Computed values

GaAs(100)-(2×2), ending in As-S pairs, recoil ejection of Ga from the surface, single MD trajectory, 9.38 eV outward normal recoil of Ga (3 Ga-As, 1 Ga-S surface bonds, depth 1.50 Å below the top atom), cell area 1.28 nm², 0 K by r2SCAN molecular dynamics => local magnetic moment in the atomic spheres of the Ga at 94.31 fs 0.01 μB, local magnetic moment in the atomic spheres of the Ga at 111.55 fs 0.01 μB, local magnetic moment in the atomic spheres of the Ga at 130.16 fs 0.00 μB, local magnetic moment in the atomic spheres of the Ga at 150.33 fs 0.00 μB, local magnetic moment in the atomic spheres of the Ga at 172.22 fs 0.08 μB, local magnetic moment in the atomic spheres of the Ga at 195.6 fs 0.13 μB